At the SevenNet-l3i5 (machine-learned potential) level, intermetallic WRh3Al4 (space group Pmmm) (remark: without LO-TO splitting) shows a highest Γ-point phonon frequency of 366 cm⁻¹.
At the OFR2 level, RaAg2SiS4 (space group I-42m) shows an average electron effective mass of 0.23 m_0.